Computed values

KMg$_4$Sb$_3$ (R$\bar{3}$m, No. 166); GGA-PBEsol; Θ$_D$ (elastic): 248.0 K
InAlN2 (P3m1); GGA-PBEsol; hole eff. mass (directional harmonic avg.): 0.401 m_0
pyrite-type CdO$_2$; GGA-PBEsol; Γ-point frequency of the computational cell's topmost phonon branch: 862.1 cm⁻¹
PtCu$_3$ (Cmmm, No. 65); optPBE-vdW; average volume per atom: 13.3 Å^3/atom
Tl2TeS4 (I4/m); GGA-PBEsol (remark: doubtful); orientationally averaged electronic relative permittivity ε$_r$,∞: 10.99; zero-frequency electronic refractive index (directional average): 3.315
wurtzite ZnSe (P6$_3$mc, No. 186); r2SCAN+D4; static dielectric constant ε$_0$: 9.1 [observed: ZnSe (phase not stated): static permittivity 9.1 (single crystal, low frequency, cubic)]
Mo$_3$S$_5$Se (R3, No. 146); GFN1-xTB (tight binding) (remark: doubtful: it relaxed to a cell whose proportions differ from the given one's by over 8%); calculated band gap E$_g$: 0.48 eV
Cd$_2$SnS$_2$Se (P3m1, No. 156); GGA-PBEsol; Voigt–Reuss–Hill shear modulus: 28.80 GPa; aggregate Young's modulus Y (VRH): 76.26 GPa; elastic modulus C$_{11}$: 109.5 GPa; elastic modulus C$_{12}$: 53.96 GPa; elastic modulus C$_{13}$: 55.17 GPa; elastic modulus C$_{33}$: 103.1 GPa